| crystal | functional | remark | activation energy including any defect formation (along [001]) [eV] | activation energy including any defect formation (along [1-30]) [eV] |
|---|---|---|---|---|
| Re diffusion along the Σ5 (310)[001] symmetric tilt grain boundary in fcc Rh | PBEsol | the same calculation in r2SCAN missed its lab check | 1.68 | 2.02 |